DFT results

Within optB88-vdW, Ba₂TeI₂ (R3̄m) (remark: without LO-TO splitting) is found to have a top zone-centre optical mode of 119 1/cm. Within DFT-HSE06, RbCdBiBr₃Cl₃ (P1) is found to have a calculated direct gap Eg,dir of 4.665 eV, a shear modulus (VRH average) of 4.68 GPa, a modulus of elasticity (Hill average) of 12.46 GPa, an isotropic Poisson ratio (VRH) of 0.330, a longitudinal acoustic velocity (polycrystalline average) of 2.214 km/s and a vt (polycrystal) of 1.115 km/s.